DFT results

rigid-ion Morse (force field) predicts that MgZnO2 (Pmc21) has a volume per atom of 11.8 Å3/atom.

MEAM (force field) predicts that Fe5Co (Cmmm) has a volume per atom of 11.7 Å3/atom.

PBEsol predicts that SnSiO4 (I41md) has a volume per atom of 10.0 Å3/atom.

PBEsol gives β-Ge3N4 (P63/m) a volume per atom of 12.4 Å3/atom.

SevenNet-0 (machine-learned potential) predicts that K2La2ZrSn3O12 (I4mm) has a volume per atom of 14.0 Å3/atom.

SevenNet-0 (machine-learned potential) predicts that InGaAl2Sb4 (I-42m) has a volume per atom of 31.7 Å3/atom.

MACE-MPA-0 (machine-learned potential) gives Fe2CoNiB2 (Fmm2) a volume per atom of 8.9 Å3/atom.

PBE predicts that TaP (I41md) has a volume per atom of 15.9 Å3/atom.

PET-MAD-S 1.6 (machine-learned potential) gives Ba2MgInSiGe (Cm) a volume per atom of 30.9 Å3/atom.

r2SCAN+D3(BJ) gives Bi2O2BrCl (Imma) a volume per atom of 19.9 Å3/atom.

MACE-MPA-0 (machine-learned potential) predicts that AgCuAl (P3m1) has a volume per atom of 15.2 Å3/atom.

GFN1-xTB (tight binding) predicts that Al3GaP4 (P-43m) has a volume per atom of 21.7 Å3/atom.